When BiCd7Se8 (P-4m2, No. 115) (distant dopant pair) is calculated with optB86b-vdW, the calculated largest energy gap near the Fermi level is 0.789 eV and the calculated energy separation between the highest filled and lowest empty states is 0.000 eV.
We ran DD-PBE0 on thortveitite (Sc2Si2O7) and found that its calculated largest energy gap near the Fermi level is 7.725 eV and its calculated energy separation between the highest filled and lowest empty states is 7.725 eV.
We ran HSE on neutral Ca(As) in Ca3AsP2 (P-62m, No. 189) (supercell of 36 atoms) and found that its calculated largest energy gap near the Fermi level is 0.475 eV and its calculated energy separation between the highest filled and lowest empty states is 0.000 eV.
When neutral V(Sc) in AlScMgO4 (Imma, No. 74) (supercell of 28 atoms) is calculated with DFT-LDA, the calculated largest energy gap near the Fermi level is 3.238 eV and the calculated energy separation between the highest filled and lowest empty states is 0.000 eV.
We ran DD-RSH-CAM on neutral V(Hf) in SnHfS4 (P-3m1, No. 164) (supercell of 36 atoms) and found that its calculated largest energy gap near the Fermi level is 1.869 eV and its calculated energy separation between the highest filled and lowest empty states is 1.869 eV.
When Hf(Sc) in ZrCuScSe4 (Imma, No. 74) (on 1 of 4 sublattice sites) is calculated with HSE, the calculated largest energy gap near the Fermi level is 0.294 eV and the calculated energy separation between the highest filled and lowest empty states is 0.000 eV.
When In3Sc2Y2N7 (C2/m, No. 12) is calculated with DD-PBE0, the calculated largest energy gap near the Fermi level is 1.276 eV and the calculated energy separation between the highest filled and lowest empty states is 1.276 eV.
We ran SCAN+rVV10 on wurtzite-stannite Cu2ZnGeS4 (Pmn21) and found that its calculated largest energy gap near the Fermi level is 0.808 eV and its calculated energy separation between the highest filled and lowest empty states is 0.808 eV. In experiments on it, the band gap is 2.1 eV (orthorhombic).